First-principles data

substitutional N_O defect at the (010) 180° domain wall of Pca2_1 HfO<sub>2</sub>, with the tetragonal pattern kept and the polar layers in register, at +1% biaxial strain across the polar axis, charge -1, defect at (0.25, 0.75, 0.25) of the non-polar parent's cell, 3-fold O site, one defect per 53 Å² of wall, wall moving with oxygen staying in its cation tetrahedron / PBEsol on r2SCAN+rVV10 geometries (remark: not checked against measurements) / energy barrier for moving the defect-free domain wall over the same wall area: 0.288 eV
Gd in place of Hf at the 180° domain wall on (110) in polar orthorhombic (Pca21) Hf0.5Zr0.5O2, with the tetragonal pattern reversed and the polar layers in register, cations ordered in planes that alternate along c, charge -1, defect at (0, 0, 0) of the non-polar parent's cell, one defect per 74 Å² of wall, wall moving with oxygen crossing the cation plane / LDA on r2SCAN+rVV10 geometries (remark: not checked against measurements; depends on the cell's width) / energy barrier for moving the defect-free domain wall over the same wall area: 0.257 eV